DFT results

[r²SCAN+rVV10, against HSE06's band edges] GePBr (No. 62), Ge(P): defect's donor level, below the conduction-band bottom = 1.95 eV, defect's acceptor level, above the valence-band top = 1.25 eV, defect's deepest level, from the nearer band edge = 1.25 eV, peak of the defect's emission = 0.82 eV, defect's classical barrier to capture = 0.30 eV
[r²SCANh] wurtzite ZnS (P63mc): formation energy = -1.02 eV per atom; vs experiment: ZnS (sphalerite, F-43m): formation enthalpy = -208.2 kJ/mol, or -1.0787 eV/atom (298 K)